MgZrPtPd (F-43m), (110) surface, 9.2 Å film | rMS-RPBEl (remark: doubtful: it includes the strain energy of another functional's geometry) | surface energy 1.36 J/m²
V$_{3}$Al (P4/mmm, No. 123), (110) facet, 4.3 Å thick | SOGGA (remark: doubtful: it includes the strain energy of another functional's geometry) | surface energy 2.52 J/m²
Sr$_{3}$Ca$_{4}$ (I4/mmm, No. 139), (001) facet, 15.1 Å thick | PET-MAD-S 1.6 (machine-learned potential) | surface energy 0.38 J/m²
Sc2V3O8 (C2/m), (100) surface, 5.0 Å film | DFT-PBEsol | surface energy 1.63 J/m²
PdSeI2 (P-1), (110) surface, 10.7 Å film | DFT (LDA) (remark: doubtful: it includes the strain energy of another functional's geometry) | surface energy 0.28 J/m²
In2Se (P63/mmc), (0001) surface, 22.5 Å film | DFT (LDA) (remark: doubtful: it includes the strain energy of another functional's geometry) | surface energy 0.38 J/m²
Cd2HgO3 (R-3m), (11-20) surface, 6.8 Å film | DFT (r2SCAN) | surface energy 0.74 J/m²
Pd$_{5}$Se (C2/m, No. 12), (010) facet, 4.3 Å thick | vdW-DF2 (remark: doubtful: it includes the strain energy of another functional's geometry) | surface energy 0.59 J/m²
NbV$_{4}$W$_{5}$ (P4/mmm, No. 123), (110) facet, 4.4 Å thick | DFT (r2SCAN) | surface energy 3.09 J/m²
LiAuC2 (P-6m2), (11-20) surface, 9.4 Å film | r2SCAN+rVV10+SOC (remark: doubtful: it includes the strain energy of another functional's geometry) | surface energy 0.44 J/m²
HfNi2Te3 (C2/m), (001) surface, 14.2 Å film | MACE-MPA-0 (machine-learned potential) | surface energy 0.37 J/m²
CdHg$_{2}$Se$_{2}$Te (Cmc2$_{1}$, No. 36), (110) facet, 13.2 Å thick | MACE-MPA-0 (machine-learned potential) | surface energy 0.11 J/m²
In3Ga2AsSb4 (Cm), (010) surface, 8.9 Å film | DFT-PBEsol | surface energy 0.48 J/m²
Rh2ZnGe (Fm-3m), (110) surface, 4.2 Å film | DFT-PBEsol | surface energy 1.59 J/m²
MoIr$_{4}$Cu$_{3}$Al$_{4}$ (C2, No. 5), (100) facet, 4.1 Å thick | PET-OMat-S (machine-learned potential) | surface energy 2.15 J/m²
Mg$_{2}$YCu$_{2}$Ge$_{2}$ (R$\bar{3}$m, No. 166), (11$\bar{2}$0) facet, 4.2 Å thick | DFT-PBEsol | surface energy 1.04 J/m²
SrAuBi (P$\bar{6}$m2, No. 187), (11$\bar{2}$0) facet, 7.2 Å thick | r2SCAN+D3(BJ)-ATM | surface energy 0.72 J/m²
AgCuAl (I4mm, No. 107), (100) facet, 6.3 Å thick | EAM (force field) | surface energy 1.27 J/m²
matlockite-type BaFCl (P4/nmm), (100) surface, 8.7 Å film | DFT-PBEsol | surface energy 0.44 J/m²
Hg$_{5}$S$_{2}$Te$_{3}$ (I$\bar{4}$m2, No. 119), (100) facet, 8.9 Å thick | DFT-PBEsol (remark: doubtful: the cells may differ in a second way, such as a distortion that only some of them made, so their differences needn't come from the stated change) | surface energy 0.16 J/m²
Cr$_{3}$B$_{2}$ (P4/mbm, No. 127), (101) facet, 6.3 Å thick | DFT (r2SCAN) (remark: doubtful: it includes the strain energy of another functional's geometry) | surface energy 3.33 J/m²
Pd$_{2}$AuSn$_{4}$ (R$\bar{3}$m, No. 166), (10$\bar{1}$1) facet, 3.7 Å thick | r2SCAN+SOC (remark: doubtful: it includes the strain energy of another functional's geometry) | surface energy 0.68 J/m²
Fe$_{2}$PtPdNi$_{2}$ (P4/mmm, No. 123), (110) facet, 11.1 Å thick | r2SCAN+rVV10 (remark: doubtful: it includes the strain energy of another functional's geometry) | surface energy 2.35 J/m²
FrPbCO$_{3}$F (P$\bar{6}$m2, No. 187), (11$\bar{2}$0) facet, 10.8 Å thick | DFT (r2SCAN) (remark: doubtful: the cells may differ in a second way, such as a distortion that only some of them made, so their differences needn't come from the stated change) | surface energy 0.18 J/m²
MgCrO$_{3}$ (R$\bar{3}$, No. 148), (0001) facet, 9.1 Å thick | DFT-PBEsol | surface energy 0.85 J/m²
Hf$_{3}$NbC$_{2}$Si$_{2}$ (P3m1, No. 156), (11$\bar{2}$0) facet, 6.4 Å thick | optB88-vdW (remark: doubtful: it includes the strain energy of another functional's geometry) | surface energy 2.47 J/m²
BaIn$_{2}$Te$_{4}$ (I422, No. 97), (100) facet, 12.7 Å thick | DFT (r2SCAN) | surface energy 0.20 J/m²
BaLaBi (I4/mmm, No. 139), (100) facet, 7.4 Å thick | DFT (r2SCAN) | surface energy 0.62 J/m²
Ti$_{2}$Pd$_{3}$ (Cmcm, No. 63), (010) facet, 7.0 Å thick | DFT (r2SCAN) | surface energy 1.66 J/m²
Y4N3 (I4/mmm), (100) surface, 4.9 Å film | HSEsol (remark: doubtful: it includes the strain energy of another functional's geometry) | surface energy 1.08 J/m²
ZrWO4 (I41/amd), (110) surface, 3.5 Å film | DFT (r2SCAN) | surface energy 0.91 J/m²
MnNi$_{5}$ (Cmmm, No. 65), (100) facet, 3.5 Å thick | vdW-DF2 (remark: doubtful: it includes the strain energy of another functional's geometry) | surface energy 1.69 J/m²